Task: estimate the r2SCAN result for FeIr (C2/m).
Answer: number of electrons in occupied 3d states per Fe atom 6.5, Fe 3d-band center vs. E_F (occupied states) -3.53 eV, number of electrons in occupied 5d states per Ir atom 8.0 and Ir 5d-band center vs. E_F (occupied states) -3.78 eV